Calculated properties

## diffusion of the Ni vacancy along the coincidence interface of NiAl(110) with N-terminated wurtzite AlN(000-1), matched at 8:11 surface cells, rotated by 12.4°, AlN strained by 3.7% and -2.7%
RPBE results
remark: the same calculation in r2SCAN missed its lab check; an idealized interface
defect segregation energy with respect to bulk NiAl (negative = bound): -1.17 eV

## diffusion of the pair of substitutional W and a vacancy on Ni sites along the Σ3 (111)[11̄0] symmetric tilt grain boundary in CsCl-type NiAl
r2SCAN results
remark: not checked against measurements
defect segregation energy with respect to bulk NiAl (negative = bound): -0.60 eV